DFT results

Task: estimate the r2SCAN result for Cu2ZnSiSe2S2 [C2].
Answer: n-type DOS effective mass 0.19 m_0, conduction-band effective DOS at room temperature 2.1e+18 cm⁻³, energy difference between the first and second conduction bands 0.73 eV, hole effective mass 0.94 m_0, valence-band density-of-states effective mass 1.7 m_0 and effective density of states at the valence band edge at room temperature 5.5e+19 cm⁻³

Task: estimate the r2SCAN result for Bi2S6O21 [P-1, triclinic].
Answer: n-type DOS effective mass 4.2 m_0, conduction-band effective DOS at room temperature 2.2e+20 cm⁻³, energy difference between the first and second conduction bands 0.01 eV, valence-band density-of-states effective mass 14 m_0, effective density of states at the valence band edge at room temperature 1.4e+21 cm⁻³ and energy separation between the two highest valence bands 0.03 eV

Q: What does r²SCAN+U+rVV10 give for C6H12MnO14P2 [P-1]?
A: The n-type DOS effective mass is 4.6 m_0, the conduction-band effective DOS at room temperature is 2.5e+20 cm⁻³, the separation between the lowest conduction band and the next one of the same spin is 0.36 eV, the energy separation to the opposite-spin conduction band minimum is 0.00 eV, the valence-band density-of-states effective mass is 13 m_0 and the effective density of states at the valence band edge at room temperature is 1.2e+21 cm⁻³.

Task: estimate the r2SCAN result for Hg2Li3SbO6 [C2/m, monoclinic].
Answer: n-type DOS effective mass 0.34 m_0, conduction-band effective DOS at room temperature 5e+18 cm⁻³, energy difference between the first and second conduction bands 3.57 eV, hole effective mass 1.5 m_0, valence-band density-of-states effective mass 2.4 m_0 and effective density of states at the valence band edge at room temperature 9.5e+19 cm⁻³

Q: What does r²SCAN+U give for calcium yttrium molybdenum oxide (CaYMo2O6) [Pm, monoclinic]?
A: The n-type DOS effective mass is 12 m_0, the conduction-band effective DOS at room temperature is 9.9e+20 cm⁻³, the separation between the lowest conduction band and the next one of the same spin is 0.00 eV, the hole effective mass is 5.0 m_0, the valence-band density-of-states effective mass is 5.2 m_0 and the effective density of states at the valence band edge at room temperature is 3e+20 cm⁻³.

Q: What does r2SCAN give for KHSiO3 [Cmce, orthorhombic]?
A: The n-type DOS effective mass is 0.50 m_0, the conduction-band effective DOS at room temperature is 9e+18 cm⁻³, the energy difference between the first and second conduction bands is 1.12 eV, the hole effective mass is 7.6 m_0, the valence-band density-of-states effective mass is 13 m_0 and the effective density of states at the valence band edge at room temperature is 1.1e+21 cm⁻³.

Task: estimate the r²SCAN+U+rVV10 result for indium chromium fluoride (In2CrF5) [C2/m, monoclinic].
Answer: n-type DOS effective mass 3.5 m_0, conduction-band effective DOS at room temperature 1.6e+20 cm⁻³, separation between the lowest conduction band and the next one of the same spin 0.34 eV, hole effective mass 1.3 m_0, valence-band density-of-states effective mass 3.0 m_0 and effective density of states at the valence band edge at room temperature 1.3e+20 cm⁻³

Q: What does r²SCAN+U give for CsVOF3 [Pbam]?
A: The n-type DOS effective mass is 21 m_0, the conduction-band effective DOS at room temperature is 2.4e+21 cm⁻³, the separation between the lowest conduction band and the next one of the same spin is 0.00 eV, the valence-band density-of-states effective mass is 40 m_0, the effective density of states at the valence band edge at room temperature is 6.4e+21 cm⁻³ and the valence-band separation E_v1 − E_v2 within the VBM spin channel is 0.00 eV.

Q: What does r²SCAN+rVV10 give for rubidium potassium lanthanum chloride (Rb2KLaCl6) [P2_1/c, monoclinic]?
A: The n-type DOS effective mass is 37 m_0, the conduction-band effective DOS at room temperature is 5.6e+21 cm⁻³, the energy difference between the first and second conduction bands is 0.00 eV, the hole effective mass is 15 m_0, the valence-band density-of-states effective mass is 16 m_0 and the effective density of states at the valence band edge at room temperature is 1.6e+21 cm⁻³.

Task: estimate the r2SCAN result for Ba2Sr5B4S13 [C2/c].
Answer: n-type DOS effective mass 6.0 m_0, conduction-band effective DOS at room temperature 3.7e+20 cm⁻³, energy difference between the first and second conduction bands 0.00 eV, hole effective mass 10 m_0, valence-band density-of-states effective mass 7.7 m_0 and effective density of states at the valence band edge at room temperature 5.4e+20 cm⁻³

Task: estimate the r2SCAN result for SrZn2O3 [Immm].
Answer: n-type DOS effective mass 0.31 m_0, conduction-band effective DOS at room temperature 4.2e+18 cm⁻³, energy difference between the first and second conduction bands 2.90 eV, hole effective mass 1.2 m_0, valence-band density-of-states effective mass 3.5 m_0 and effective density of states at the valence band edge at room temperature 1.6e+20 cm⁻³

Q: What does r2SCAN give for CuBaAs2O7 [P2_1/c, monoclinic]?
A: The n-type DOS effective mass is 19 m_0, the conduction-band effective DOS at room temperature is 2.2e+21 cm⁻³, the separation between the lowest conduction band and the next one of the same spin is 0.00 eV, the hole effective mass is 18 m_0, the valence-band density-of-states effective mass is 12 m_0 and the effective density of states at the valence band edge at room temperature is 1e+21 cm⁻³.

Q: What does r²SCAN+U give for BaCaCoO4 [P21/m]?
A: The n-type DOS effective mass is 28 m_0, the conduction-band effective DOS at room temperature is 3.8e+21 cm⁻³, the separation between the lowest conduction band and the next one of the same spin is 0.00 eV, the hole effective mass is 27 m_0, the valence-band density-of-states effective mass is 19 m_0 and the effective density of states at the valence band edge at room temperature is 2e+21 cm⁻³.

Task: estimate the r2SCAN result for strontium gallium oxide (Sr3Ga4O9) [P-1, triclinic].
Answer: n-type DOS effective mass 0.38 m_0, conduction-band effective DOS at room temperature 6e+18 cm⁻³, energy difference between the first and second conduction bands 1.91 eV, hole effective mass 15 m_0, valence-band density-of-states effective mass 13 m_0 and effective density of states at the valence band edge at room temperature 1.2e+21 cm⁻³

Q: What does r²SCAN+rVV10 give for strontium phosphide (Sr5P8) [C2/m, monoclinic]?
A: The n-type DOS effective mass is 2.1 m_0, the conduction-band effective DOS at room temperature is 7.5e+19 cm⁻³, the energy difference between the first and second conduction bands is 0.22 eV, the hole effective mass is 0.76 m_0, the valence-band density-of-states effective mass is 1.4 m_0 and the effective density of states at the valence band edge at room temperature is 4e+19 cm⁻³.

Task: estimate the r²SCAN+rVV10 result for potassium titanium bromide (K3TiBr7) [Cm, monoclinic].
Answer: n-type DOS effective mass 6.4 m_0, conduction-band effective DOS at room temperature 4.1e+20 cm⁻³, energy difference between the first and second conduction bands 0.00 eV, hole effective mass 1.6 m_0, valence-band density-of-states effective mass 7.5 m_0 and effective density of states at the valence band edge at room temperature 5.2e+20 cm⁻³

Q: What does r²SCAN+rVV10 give for potassium lanthanum hafnium selenide (K3La3HfSe8) [R-3m, rhombohedral]?
A: The n-type DOS effective mass is 0.78 m_0, the conduction-band effective DOS at room temperature is 1.7e+19 cm⁻³, the energy difference between the first and second conduction bands is 0.33 eV, the hole effective mass is 1.1 m_0, the valence-band density-of-states effective mass is 2.2 m_0 and the effective density of states at the valence band edge at room temperature is 7.9e+19 cm⁻³.

Q: What does r2SCAN give for lanthanum titanium niobium oxide (LaTiNbO6) [P-31c, trigonal]?
A: The n-type DOS effective mass is 13 m_0, the conduction-band effective DOS at room temperature is 1.2e+21 cm⁻³, the energy difference between the first and second conduction bands is 0.00 eV, the hole effective mass is 1.8 m_0, the valence-band density-of-states effective mass is 3.1 m_0 and the effective density of states at the valence band edge at room temperature is 1.4e+20 cm⁻³.

Task: estimate the r²SCAN+rVV10 result for wurtzite aluminum antimonide [P6_3mc, hexagonal].
Answer: n-type DOS effective mass 2.3 m_0, conduction-band effective DOS at room temperature 8.6e+19 cm⁻³, energy difference between the first and second conduction bands 0.13 eV, hole effective mass 0.57 m_0, valence-band density-of-states effective mass 0.92 m_0 and effective density of states at the valence band edge at room temperature 2.2e+19 cm⁻³
When AlSb (zincblende, F-43m) is measured, the hole mass is 0.4 m_e (300 K).

Task: estimate the r²SCAN+U result for CdNiS2O8 [P-3m1, trigonal].
Answer: n-type DOS effective mass 1.8 m_0, conduction-band effective DOS at room temperature 6.2e+19 cm⁻³, separation between the lowest conduction band and the next one of the same spin 0.06 eV, hole effective mass 2.8 m_0, valence-band density-of-states effective mass 4.5 m_0 and effective density of states at the valence band edge at room temperature 2.4e+20 cm⁻³

Task: estimate the r²SCAN+rVV10 result for C28H28Cl2Sn2 [P-1, triclinic].
Answer: n-type DOS effective mass 2.4 m_0, conduction-band effective DOS at room temperature 9.4e+19 cm⁻³, energy difference between the first and second conduction bands 0.02 eV, hole effective mass 3.9 m_0, valence-band density-of-states effective mass 5.0 m_0 and effective density of states at the valence band edge at room temperature 2.8e+20 cm⁻³

Q: What does r²SCAN+U give for magnesium nickel manganese oxide (Mg6NiMnO8) [P4/mmm, tetragonal]?
A: The n-type DOS effective mass is 4.5 m_0, the conduction-band effective DOS at room temperature is 2.4e+20 cm⁻³, the separation between the lowest conduction band and the next one of the same spin is 0.28 eV, the hole effective mass is 2.7 m_0, the valence-band density-of-states effective mass is 6.1 m_0 and the effective density of states at the valence band edge at room temperature is 3.8e+20 cm⁻³.

Task: estimate the r2SCAN result for o-MgB12C2.
Answer: n-type DOS effective mass 1.1 m_0, conduction-band effective DOS at room temperature 3e+19 cm⁻³, energy difference between the first and second conduction bands 0.43 eV, hole effective mass 0.99 m_0, valence-band density-of-states effective mass 1.5 m_0 and effective density of states at the valence band edge at room temperature 4.6e+19 cm⁻³

Task: estimate the r²SCAN+rVV10 result for francium silver arsenide (Fr2AgAs) [Cmcm, orthorhombic].
Answer: n-type DOS effective mass 0.30 m_0, conduction-band effective DOS at room temperature 4.2e+18 cm⁻³, energy difference between the first and second conduction bands 0.13 eV, hole effective mass 1.2 m_0, valence-band density-of-states effective mass 1.2 m_0 and effective density of states at the valence band edge at room temperature 3.3e+19 cm⁻³